Computed values

Q: What does PBEsol give for a neutral Au vacancy (site 2 of 3) in Pd2Au5Ag (Pbam) (32-atom cell, from the pure elements)?
A: The formation energy E_f is 1.28 eV.

Q: What does r2SCAN+D3(BJ)-ATM give for the (100) surface of CuSn2GaO4 (C2/m) (11.3 Å film)?
A: The VBM depth below vacuum is 4.68 eV.

Task: estimate the HSE06 result for a neutral S vacancy (site 3 of 3) in Pb7S5Se2 (R-3m) (42-atom cell, from the pure elements) (remark: doubtful: it includes the strain energy of another functional's geometry).
Answer: formation energy E_f 2.32 eV

Task: estimate the r2SCAN+rVV10 result for SrCoAsO6 (P312).
Answer: maximum atom-resolved spin moment 1.333 μB